Calculated properties

[HSE] beta-N4Si3, carbon interstitial (C(i)), charge +1, spin 1/2, about C1 symmetry, nucleus: Si with 4 N at 1.70 to 1.74 Å, 2.42 Å from the atom with the most spin (remark: the isotropic part lacks core polarization): isotropic ²⁹Si hyperfine coupling a = -62.7 MHz, axial ²⁹Si hyperfine coupling b (A∥ = a + 2b) = -3.62 MHz
[HSE] diamond cubic Si (Fd-3m), Au on Si's site next to interstitial C, charge 0, spin 3/2, about Cs symmetry, nucleus: Si with 3 Si at 2.34 to 2.35 Å and 1 Au at 2.49 Å, 5.06 Å from the atom with the most spin, mean of 2 alike (remark: a state with opposed spins is lower; the ground state is unsure; the isotropic part lacks core polarization): isotropic ²⁹Si hyperfine coupling a = -45.2 MHz, axial ²⁹Si hyperfine coupling b (A∥ = a + 2b) = -10.8 MHz
[r2SCAN on HSE06 geometries] 4H-CSi, oxygen–aluminum defect pair (O(i)–Al(Si)), 4H polytype, charge 0, spin 1/2, on the quasi-cubic site of Si, about Cs symmetry, nucleus: Si with 4 C at 1.87 to 1.89 Å, 4.48 Å from the atom with the most spin, mean of 2 alike (remark: the isotropic part lacks core polarization): isotropic ²⁹Si hyperfine coupling a = -11.6 MHz, axial ²⁹Si hyperfine coupling b (A∥ = a + 2b) = -1.54 MHz
[HSE] alpha-quartz O2Si (P3_221, no. 154), scandium replacing silicon (ScSi), charge 0, spin 1/2, about C1 symmetry, nucleus: Si with 4 O at 1.60 to 1.63 Å, 3.47 Å from the atom with the most spin (remark: HSE06, which gave the structure, may spread the hole too far; the isotropic part lacks core polarization): isotropic ²⁹Si hyperfine coupling a = 3.08 MHz, axial ²⁹Si hyperfine coupling b (A∥ = a + 2b) = -0.43 MHz
[PBEsol on HSE06 geometries] zinc blende Si0.5Ge0.5 (F-43m, no. 216), vacancy–boron defect pair (VSi–BGe), an ordered alloy, charge -1, spin 1, about C3v symmetry, nucleus: Si with 4 Ge at 2.40 to 2.42 Å, 2.42 Å from the atom with the most spin, mean of 6 alike (remark: the ground state is unsure; the isotropic part lacks core polarization): isotropic ²⁹Si hyperfine coupling a = -13.1 MHz, axial ²⁹Si hyperfine coupling b (A∥ = a + 2b) = -2.84 MHz
[r2SCAN on HSE06 geometries] Si2N2O (Cmc21), O on N's site, charge -2, spin 1/2, about C1 symmetry, nucleus: Si with 2 O at 1.71 to 1.75 Å and 2 N at 1.75 to 1.81 Å, 2.83 Å from the atom with the most spin (remark: this charge is never the stable one; the isotropic part lacks core polarization): isotropic ²⁹Si hyperfine coupling a = -338 MHz, axial ²⁹Si hyperfine coupling b (A∥ = a + 2b) = -20.3 MHz